First-principles data

O-site F dopant in low-density a-InGaZnO$_4$ (5.24 g/cc), at an O site originally bonded to Ga at 1.82 Å, Ga at 1.89 Å, Zn at 2.03 Å by hybrid DFT (HSE06) (remark: a learned potential made the glass; not checked against measurements; one site in one model; includes a lasting rearrangement of the glass) -> (+1/-1) thermodynamic transition level below the conduction band edge -0.47 eV